{"formula": "cubic BiNb6Sb(201)", "sg": "Pm-3, No. 200", "xc": "DFT (r2SCAN)", "vacuum work function [eV]": 4.10}
{"formula": "trigonal Sn2V6C(11-20)", "sg": "P-3m1, No. 164", "xc": "DFT (PBEsol)", "vacuum work function [eV]": 4.12}
{"formula": "cubic GaMn2Li(331)", "sg": "Fm-3m, No. 225", "xc": "DFT (r2SCAN)", "vacuum work function [eV]": 3.73}
{"formula": "tetragonal Al3KSi(100)", "sg": "I4mm, No. 107", "xc": "DFT (r2SCAN)", "vacuum work function [eV]": 3.19}
{"formula": "monoclinic Mn4MoC2(20-1)", "sg": "C2/c, No. 15", "xc": "DFT (r2SCAN)", "vacuum work function [eV]": 4.02}
{"formula": "rhombohedral Ru3CoLu2(01-15)", "sg": "R-3m, No. 166", "xc": "DFT (r2SCAN)", "vacuum work function [eV]": 3.84}
{"formula": "Mn2Fe5", "sg": "P-1", "case": "(001) surface", "xc": "DFT (r2SCAN)", "vacuum work function [eV]": 3.67}
{"formula": "tetragonal CdTb2Ge2(201)", "sg": "P4/mbm, No. 127", "xc": "DFT (r2SCAN)", "vacuum work function [eV]": 3.79}
{"formula": "tetragonal Rh2CoFe6(110)", "sg": "I4/mmm, No. 139", "xc": "DFT (r2SCAN)", "vacuum work function [eV]": 4.72}
{"formula": "tetragonal InGe2As(100)", "sg": "I-42d, No. 122", "xc": "r2SCAN+rVV10", "vacuum work function [eV]": 4.53}
{"formula": "orthorhombic NiWB(013)", "sg": "Pnma, No. 62", "case": "spin polarisation off", "xc": "DFT (r2SCAN)", "vacuum work function [eV]": 4.85}
{"formula": "orthorhombic MnThSi2(061)", "sg": "Cmcm, No. 63", "xc": "DFT (r2SCAN)", "vacuum work function [eV]": 3.67}